First-principles data

compound, space group, system, method, remark, result
"TiN(111), with a full layer of NH in the places of the next N", -, "reaction N-TiCl3* + N2H4 → N-TiCl2(NHNH2)* + HCl (co-reactant's ligand exchange; following N-H* + TiCl4 → N-TiCl3* + HCl; the grafted Ti is bonded to one N and two NH of the surface), 0.93 nm² cell", transition-state theory on RPBE//r²SCAN+rVV10, r2SCAN+rVV10 missed its lab check on barriers, "log10 r (r in s⁻¹ per free site), from the gas phase at 1 Torr and 200 °C -8.5; log10 r (r in s⁻¹ per free site), from the gas phase at 1 Torr and 300 °C -6.6; log10 r (r in s⁻¹ per free site), from the gas phase at 1 Torr and 400 °C -5.3; log10 of the rate coefficient in s⁻¹ for crossing the barrier out of the adsorbed state at 100 °C -4.2; log10 of the rate coefficient in s⁻¹ for crossing the barrier out of the adsorbed state at 200 °C -0.5; log10 of the rate coefficient in s⁻¹ for crossing the barrier out of the adsorbed state at 300 °C 1.8"
wurtzite ZnO, P63mc, "Ag on Zn's site next to F on O's site, charge +1, spin 1/2, about Cs symmetry, nucleus: Zn with 4 O at 1.95 to 1.99 Å, 3.06 Å from the atom with the most spin, mean of 2 alike", DD-PBE0 on HSE06 geometries, the isotropic part lacks core polarization, a_iso(⁶⁷Zn) -5.92 MHz; ⁶⁷Zn anisotropic hyperfine constant b (A∥ = a + 2b) 0.87 MHz
HF2⁻ attack on a Si(GeH3)(OH)2-GeH3 cluster representing SiGe with Si–Ge bond rupture in aqueous medium, -, "2 further explicit waters, etchant at 1 mol/L, associative path", LC-ωPBE-D3(BJ)/SMD//B3LYP-D4, this method missed its lab check; the change with temperature is unreliable; ωB97M-V's barriers for Ge and SiGe are far above those from measured etch rates, log10 of the per-bond transition state theory rate in s⁻¹ at 80 °C in 1 M etchant 2.7
In-doped antipolar orthorhombic Pbca ZrO2 with 6.25% In on the cation sites and 1.56% charge-compensating O vacancies on the O sites, -, "clamped to the polar phase's (111) plane at +2% biaxial strain, in its own lowest orientation, one quasi-random Zr30In2O63 cell", r²SCAN+rVV10, not checked against measurements, smallest of the three pseudocubic lattice parameters 5.089 Å; middle pseudocubic lattice parameter 5.149 Å; longest pseudocubic lattice parameter 5.298 Å
InGaZnO4, P2/m, "Co_Ga, Ga and Zn ordered in rows, charge -1, spin 3/2, about Cs symmetry, nucleus: Co with 5 O at 2.00 to 2.26 Å, part of the defect and with the most spin", DD-PBE0 on HSE06 geometries, not checked against measurements, quadrupolar coupling constant CQ of ⁵⁹Co -58.9 MHz
gas-phase formation of SiH4 and CH4 from SiH3CH3 and H2 by protonolysis, -, -, PW6B95-D3(BJ)//ωB97X-D3(BJ), the same calculation in ωB97M-V missed its lab check on activation energies, ΔH‡(298 K) relative to separated reactants on the singlet surface 299.4 kJ/mol
aqueous [Mg(SO4)(OH)(H2O)4]⁻, -, "octahedral, singlet, ligand bound by 1 sulfuryl O; ligand, in any protonation state: sulfate", ωB97M-V/SMD//B3LYP-D4 with 12 explicit outer waters, -, net IAO charge on the outer-sphere waters -0.30 e
B-Nb2O5, C2/c, Re_Nb, r²SCAN with HSE06 band edges, "spin-orbit coupling matters here, and is left out; less sure for a partly filled d or f shell; the host's gap is unsure", (2+/+) level relative to the valence band maximum 2.65 eV; (2+/+) level's depth below the conduction band minimum 1.41 eV
vacant Si site near the interface of Al2O3 on 4H-SiC(0001), -, "3.3 Å into the 4H-SiC from interface 1, the Si face, (0001), of 4H-SiC against Al2O3, at a site bonded to 4 C", HISS, one site in one model; the defect moves or rebonds away from this site; the same calculation in HSE06 missed its lab check, thermodynamic transition level ε(+2/+1) relative to the 4H-SiC valence band maximum 1.58 eV; thermodynamic transition level ε(+1/-1) relative to the 4H-SiC valence band maximum 2.24 eV
HfZrO4, Pc, "Al on Hf's site next to La on Hf's site, polar orthorhombic phase, Hf and Zr in alternate (001) planes, charge -2, atom: O with 2 Zr at 2.02 to 2.19 Å and 1 Hf at 2.05 Å, 2.9 Å from the defect", PBEsol ΔSCF on r²SCAN geometries, such values missed their lab check, O 1s binding energy shift with respect to the corresponding site in the pristine bulk -1.03 eV; O 1s BE shift referenced to the mean over O sites in the pristine host -0.80 eV
the gas-phase protolysis Al(CH3)Cl2 + HCl → AlCl3 + CH4, -, -, PBE0-D3(BJ)//ωB97X-D3(BJ), the same calculation in ωB97M-V missed its lab check on activation energies, ΔH‡(298 K) relative to separated reactants on the singlet surface -1.0 kJ/mol
IrO2, P42/mnm, "I migration by the interstitial mechanism, in the fastest direction, along [001], under 1 bar each of HI and H2, as if the solution stayed dilute and no compound formed", r²SCAN+rVV10 + harmonic transition-state theory on rescaled r²SCAN geometries and vibrations, "not checked against measurements; the small cell strains the interstitial, raising its energy; in at least one functional the barrier is too small to resolve; reaching this path from the most stable site may cost more", log₁₀[Φ/(atoms m⁻¹ s⁻¹)] at 100 °C -100.3; log₁₀[Φ/(atoms m⁻¹ s⁻¹)] at 400 °C -48.4; log₁₀[Φ/(atoms m⁻¹ s⁻¹)] at 800 °C -24.2